Computed values

Crystal & Space group & Case & Method & Result \\
\hline
monoclinic Cu$_3$In$_2$ & C2/m & - & DFT (PBEsol) & near-Fermi-level density of states (DOS, window half-width ≈ 0.2 eV) 0.248 states/eV per atom; relative total energy (P$\bar{3}$m1 phase taken as zero) 43.14 meV per atom \\
tetragonal Fe$_7$Ir & P4/mmm & - & hybrid DFT (HSE06) & near-Fermi-level density of states (DOS, window half-width ≈ 0.2 eV) 0.347 states/eV per atom; degree of spin polarisation around E$_F$ -33.41 %; max. atomic spin moment m$_s$ 3.239 Bohr magnetons \\
Sn5Pb2Si3 & Imm2 & +1% biaxial strain in the (001) plane & r2SCAN-L & near-Fermi-level density of states (DOS, window half-width ≈ 0.2 eV) 0.162 states/eV per atom \\
hexagonal Mn & P6$_3$/mmc & - & DFT (r2SCAN) & near-Fermi-level density of states (DOS, window half-width ≈ 0.2 eV) 1.148 states/eV per atom; mean carrier speed at the Fermi energy 3.053 10⁵ m/s \\